Calculated properties

With r²SCAN, we obtain for the (111) face of Nb$_3$Si [Pm-3m, No. 221] an E$_{surf}$ of 1.80 J m-2.
With r²SCAN, we obtain for the (103) face of Li$_2$BeO$_2$ [I-42d, No. 122] (remark: may be polar) an E$_{surf}$ of 0.99 J m-2.
Calculations on the (111) face of LiPt$_2$Ga [Fm-3m, No. 225] with GGA-PBE yield an E$_{surf}$ of 1.10 J m-2.
Calculations on the (001) face of ThCr2Si2-type SrCo$_2$Si$_2$ (different surface termination, without spin polarization) with r²SCAN yield an E$_{surf}$ of 1.22 J m-2.
Calculations on the (11-21) face of SrRh$_3$B$_2$ [P6/mmm, No. 191] with GGA-PBE yield an E$_{surf}$ of 1.48 J m-2.
With r²SCAN+rVV10, we obtain for the (0001) face of CdI2-type magnesium dibromide [P-3m1, No. 164] an E$_{surf}$ of 0.10 J m-2.
With r²SCAN, we obtain for the (011) face of CaAg$_2$ [Imma, No. 74] an E$_{surf}$ of 0.72 J m-2.
Calculations on the (111) face of CaLa$_2$Pt$_2$ [Cmmm, No. 65] with r²SCAN+rVV10 yield an E$_{surf}$ of 0.92 J m-2.
Calculations on the (331) face of full-Heusler YPd$_2$Sn with r²SCAN yield an E$_{surf}$ of 1.21 J m-2.
With r²SCAN, we obtain for the (110) face of La$_2$RhPt [Pm-3m, No. 221] an E$_{surf}$ of 0.85 J m-2.
With r²SCAN, we obtain for the (061) face of LaIrSi$_2$ [Cmcm, No. 63] an E$_{surf}$ of 1.46 J m-2.
Calculations on the (201) face of thorium nitride fluoride [Pnma, No. 62] with r²SCAN yield an E$_{surf}$ of 0.99 J m-2.
Calculations on the (0001) face of Pd$_2$Pt$_7$Te$_8$ [R3m, No. 160] with r²SCAN+rVV10 yield an E$_{surf}$ of 0.51 J m-2.
Calculations on the (10-17) face of CdCl2-type cadmium(II) bromide [R-3m, No. 166] with r²SCAN+rVV10 yield an E$_{surf}$ of 0.23 J m-2.
Calculations on the (10-12) face of Ga$_5$Al(BO$_3$)$_6$ [P-3, No. 147] with r²SCAN yield an E$_{surf}$ of 1.14 J m-2.
With r²SCAN, we obtain for the (110) surface of CaPtAlSi2 [I4mm] an E$_{surf}$ of 1.12 J m-2.
Calculations on the (20-1) face of Lu$_2$Hf [C2/m, No. 12] with r²SCAN yield an E$_{surf}$ of 1.36 J m-2.
With r²SCAN, we obtain for the (121) face of MgAu$_4$ [I4/m, No. 87] an E$_{surf}$ of 0.92 J m-2.
With r²SCAN+rVV10, we obtain for the (111) face of MgAuSb [P4/nmm, No. 129] an E$_{surf}$ of 0.62 J m-2.
With GGA-PBE, we obtain for the (110) face of CaF2-type AuIn$_2$ an E$_{surf}$ of 0.53 J m-2.
Calculations on the (0001) face of AcSBr [R-3m, No. 166] with r²SCAN+rVV10 yield an E$_{surf}$ of 0.19 J m-2.
Calculations on the (331) face of ZrCu$_2$Zn [Fm-3m, No. 225] with r²SCAN yield an E$_{surf}$ of 1.95 J m-2.
With r²SCAN, we obtain for the (001) face of Ba$_5$Pd$_2$H$_3$ [C2/m, No. 12] an E$_{surf}$ of 0.34 J m-2.
Calculations on the (21-31) surface of La3Mg3Ni2Au [P-62m] (no spin) with r²SCAN yield an E$_{surf}$ of 0.96 J m-2.
With r²SCAN, we obtain for the (101) face of Cu$_2$Ge$_5$Te$_4$Se$_8$ [I-4, No. 82] an E$_{surf}$ of 0.43 J m-2.
Calculations on the (100) face of rocksalt yttrium monoselenide [Fm-3m, No. 225] with r²SCAN+rVV10 yield an E$_{surf}$ of 0.63 J m-2.
With r²SCAN+rVV10, we obtain for the (110) face of Th$_2$Mo [I4/mcm, No. 140] an E$_{surf}$ of 1.36 J m-2.
With r²SCAN, we obtain for the (110) surface of MgTa2O6 [P42/mnm] an E$_{surf}$ of 1.05 J m-2.
Calculations on the (111) face of La$_3$C$_2$N$_2$ [C2/m, No. 12] with r²SCAN+rVV10 yield an E$_{surf}$ of 0.96 J m-2.
With r²SCAN, we obtain for the (40-1) face of AcPt$_2$Si$_2$ [C2/m, No. 12] an E$_{surf}$ of 1.17 J m-2.
With r²SCAN, we obtain for the (210) face of CsPaO$_3$ [Pm-3m, No. 221] an E$_{surf}$ of 0.89 J m-2.
With r²SCAN+rVV10, we obtain for the (0001) surface of Ba2ThN2 [P-3m1] an E$_{surf}$ of 0.48 J m-2.